{"compound": "NiCuAl₄", "space_group": "P3m1", "system": "-3% (101̄0) biaxial strain, out-of-plane dimension fixed", "method": "r²SCAN", "remark": "doubtful", "energy relative to the unstrained cell [meV/atom]": 24.62}
{"compound": "C10H10F6IN2P", "space_group": "C2/m", "system": "-0.5% biaxial strain in the (100) plane", "method": "r2SCAN+D4", "remark": "doubtful", "hole mass (harmonic mean over directions) [m_e]": 1.695}